Computed values

r2SCAN ΔSCF gives substitutional Hf on the Y site adjacent to interstitial O in C-type Y2O3 (charge +1, on the Y site with 6 O at 2.25 to 2.33 Å, atom: Y with 7 O at 2.24 to 2.51 Å, 2.5 Å from the defect) (remark: such values missed their lab check, which had only other elements) a core-level Y 3d binding-energy shift (relative to the same site in the perfect crystal) of 0.60 eV, a core-level Y 3d binding-energy shift (relative to the mean over Y's sites in the perfect crystal) of 0.57 eV, an initial-state part of the Y 3d shift (relative to the same site in the perfect crystal) of 0.62 eV and a final-state (screening) part of the Y 3d shift (relative to the same site in the perfect crystal) of -0.02 eV.